Computed values

1. Sc4Tl2O [I4/mmm]: r2SCAN+rVV10 DFT (r2SCAN+rVV10) work of adhesion to the aluminum (111) surface 1.80 J m-2, γ<sub>int</sub> with Al(111) (r²SCAN+rVV10) 0.28 J m-2, r2SCAN+rVV10 wetting ratio with Al(111) 0.823
2. orthorhombic lanthanum copper silicide La<sub>3</sub>Cu<sub>4</sub>Si<sub>4</sub> [Immm, No. 71]: r2SCAN+rVV10 DFT (r2SCAN+rVV10) work of adhesion to the aluminum (111) surface 1.93 J m-2, γ<sub>int</sub> with Al(111) (r²SCAN+rVV10) 0.55 J m-2, r2SCAN+rVV10 wetting ratio with Al(111) 0.881
3. zircon (ZrSiO<sub>4</sub>): r2SCAN+rVV10 DFT (r2SCAN+rVV10) work of adhesion to the aluminum (111) surface 1.17 J m-2, γ<sub>int</sub> with Al(111) (r²SCAN+rVV10) 1.56 J m-2, r2SCAN+rVV10 wetting ratio with Al(111) 0.532
4. rhombohedral lanthanum bismuth oxide La<sub>3</sub>BiO<sub>6</sub> [R-3, No. 148]: r2SCAN+rVV10 DFT (r2SCAN+rVV10) work of adhesion to the aluminum (111) surface 1.17 J m-2, γ<sub>int</sub> with Al(111) (r²SCAN+rVV10) 0.72 J m-2, r2SCAN+rVV10 wetting ratio with Al(111) 0.534